First-principles data

crystal	system	functional	remark	result
TiO2:Mg,Sb (rutile, 2 Mg_Ti + 4 Sb_Ti in 12 f.u.)	lowest arrangement found, stress-free, space group Pmmn, the ideal rutile cell's axes a ≤ b	PBEsol	the same calculation in PBEsol on the r2SCAN+rVV10 structure missed its lab check	electronic contribution to the permittivity along a 5.27; ε^∞_bb 5.27; high-frequency dielectric constant along c 5.75
the aqueous conversion of [WF2(OH)2(H2O)2] (distorted octahedral, triplet) to [WF2(OH)2(H2O)] (trigonal bipyramidal, triplet)	balanced by liquid water	LC-ωPBE-D3(BJ)/SMD//B3LYP-D4 with no outer waters	not checked against measurements	change in standard Gibbs free energy at 25 °C 16.0 kJ/mol